Relaxed structures from a DFT study of Cr on In's site in In3AlAs4 (P-43m)

They can include metastable forms and reference structures, such as a clean host or a free molecule. Learned potentials proposed many of the starting structures, and made any amorphous part.

A periodic cell (Al6As24CrIn17, net moment 3 μB), relaxed in HSE06:
48
Lattice="-5.9727 -5.9727 5.9727 -5.9727 5.9727 5.9727 -5.9727 0 -11.9455" pbc="T T T"
As -7.387 -1.413 -10.526
In -8.872 0.072 -8.95
As -7.279 1.501 -7.372
In -8.983 -2.988 -5.986
Al -5.975 -0.009 -5.919
In -8.94 2.981 -5.946
As -13.216 -1.489 -4.575
As -10.631 -4.408 -4.497
As -7.43 -1.45 -4.529
As -10.512 1.427 -4.538
As -4.555 1.438 -4.501
Cr -12.039 -3 -2.991
In -14.854 -0.073 -3.019
In -9.04 -0.08 -2.966
In -2.984 -0.007 -2.979
In -11.949 2.992 -2.984
In -6.014 2.99 -2.961
As -10.662 -1.559 -1.476
As -16.453 -1.417 -1.419
As -4.545 -1.445 -1.432
As -13.391 1.424 -1.436
As -7.448 1.387 -1.441
As -10.53 4.547 -1.413
In -9.001 -2.991 0.001
Al -11.982 -0.028 -0.002
Al -5.966 0.005 -0.002
In -8.963 2.975 -0.003
As -7.408 -1.436 1.413
As -10.527 1.408 1.416
As -4.516 1.445 1.427
As -7.407 4.536 1.428
As -13.429 -1.393 1.477
In -5.938 -2.983 2.958
In -8.958 -0.006 2.978
In -15.021 0.074 2.997
In -11.96 2.966 2.987
In -5.952 3.004 2.986
As -7.389 -4.529 4.513
As -10.514 -1.431 4.545
As -4.498 -1.398 4.491
As -7.402 1.445 4.52
As -13.394 1.431 4.557
Al -5.94 0.022 5.92
Al -5.965 -5.937 5.965
In -8.925 -2.975 5.965
Al -11.946 -0.001 5.975
In -8.951 2.986 5.978
As -10.473 1.394 7.407
